* rhombohedral DyNaSe$_2$(11-20) [R-3m, no. 166], 4.1 Å thin film: PET-OMat-S (machine-learned potential) surface energy 0.50 J/m2
* tetragonal AgPdSn$_4$(101) [P4/mmm, no. 123], 11.4 Å thin film: hybrid DFT (HSE06) (remark: doubtful: it includes the strain energy of another functional's geometry) surface energy 0.52 J/m2